DFT results

formula & space group & case & theory & surface energy [J/m2] \\
\hline
BaTi6O13 & P-1 & (111) surface & DFT (r2SCAN) & 0.87 \\
(1 0 5) YMn2Si2 surface & I4/mmm & - & DFT (r2SCAN) & 1.77 \\